DFT results

## cubic PtAl2 (platinum dialuminide) (space group Fm-3m, No. 225), V_Pt–F complex, F coordination: 2 Al, incl. E_f(V_Pt) vs. elemental Pt, F source: HF, H2 released
r²SCAN+rVV10 on rescaled r²SCAN geometries results
remark: not checked against measurements
solution energy (without zero-point energy): 2.45 eV
solution energy (with zero-point energy from r2SCAN): 2.38 eV